DFT results

With PBEsol, we obtain for RhZr24O47 (P1) a largest atomic magnetic moment of 0.24 μ_B and a magnetisation μ0M of 0.01 T.
With r2SCAN+rVV10, we obtain for Ga1 In1 Os1 (#43) a formation enthalpy of 0.11 eV atom⁻¹.
Calculations on Al1 Li1 Mg2 N4 Sr2 (#14) with r2SCAN yield a calculated Eg of 2.40 eV.
Calculations on Al1 Hf2 O7 Tl1 (#63) with r2SCAN+rVV10 yield a magnetization M of 0.00 Bohr magnetons per atom.
With r2SCAN+rVV10, we obtain for Hg2 O4 S1 (#13) a self-trapping energy EST of a hole of 0.10 eV and an energy of the self-trapped hole level above the valence band maximum of 1.69 eV.
Calculations on the (100) surface of RhPdAl2 (Pmma) with r2SCAN yield an electron work function of 4.87 eV.
Calculations on Ta5C4H (#87) with r2SCAN yield a modulus of elasticity in shear of 197 GPa and an E-modulus of 486 GPa.
With r2SCAN, we obtain for Ga6 Os4 Si1 Zn1 (10-1) (#3) a surface energy per unit area of 1.97 J/m².
Calculations on Rh1 Sm4 Sn4 (001) (#12) with PBEsol yield a surface energy per unit area of 1.00 J/m².
Calculations on Sr2Zr3N5 (P21/m) with PBEsol yield a modulus of elasticity in shear of 119 GPa and an E-modulus of 284 GPa.
With r2SCAN, we obtain for Hf1 K1 N4 Ti2 (#11) a ρ_calc of 6.42 g/cm³, a signed distance to the hull of all other phases (positive above) of 60 meV per atom, an E_coh per atom of 6.03 eV atom⁻¹ and a Fermi-level density of states of 0.27 per eV per atom.
Calculations on Li2 Nd1 Pr1 Te4 (101) (#10) with r2SCAN (remark: may be polar) yield a surface energy per unit area of 0.41 J/m².
Calculations on Ga8 Ge1 (031) (#69) with r2SCAN yield a surface energy per unit area of 0.54 J/m².
With r2SCAN, we obtain for Ta3InC2S2 (R-3m) a magnetization M of 0.00 Bohr magnetons per atom.
With HSE06, we obtain for Be1 Mg2 O3 (#15) a calculated Eg^dir of 5.79 eV, a ρ_calc of 2.97 g/cm³ and a signed distance to the hull of all other phases (positive above) of 121 meV per atom.
With r2SCAN, we obtain for Mg4 Re25 (#217) a modulus of elasticity in shear of 108 GPa and an E-modulus of 291 GPa.
With HSE06, we obtain for B4 O8 Si1 (#82) a calculated Eg of 7.58 eV.
Calculations on F1 H5 In3 O8 Tl1 (#31) with HSE06+D3 yield a formation enthalpy of -1.38 eV atom⁻¹.
Calculations on As1 Ca7 Mn8 O48 Te8 (#1) with r2SCAN+U yield a formation enthalpy of -1.96 eV atom⁻¹.
Calculations on the neutral oxygen vacancy in Ag4 Ga1 O12 Ta3 (#148) with r2SCAN yield a vacancy-induced Δμ_tot of -2.04 μ_B.
With the study of adsorption in HSE06 (starting from r2SCAN's structures), we obtain for anatase TiO2 (101) a H2O adsorption energy (HSE06) of -0.67 eV, a NH3 adsorption energy (HSE06) of -0.88 eV and an adsorption energy of H2O relative to that of NH3 at the HSE06 level of 0.21 eV.
With r2SCAN, we obtain for Ba5AcZn2Ta4O18 (P2/m) a bulk modulus B of 157 GPa.
Calculations on Ag1 Al1 Be1 Te4 Zn1 (#7) with HSE06 yield a calculated Eg of 2.58 eV.
With r2SCAN, we obtain for Al14 Ga8 Li7 Mg2 Mn1 N31 Sr8 (#1) a ρ_calc of 4.30 g/cm³, a signed distance to the hull of all other phases (positive above) of 50 meV per atom and an E_coh per atom of 4.64 eV atom⁻¹.